First-principles data

[r2SCAN] Nb3Mo5 in Im-3m, Ti dopant on a Nb site, 1 out of 12: lattice constant a = 6.392 Å, mean distance from the doped site to its 8 nearest neighbours = 2.766 Å, change in volume per atom = -0.406 %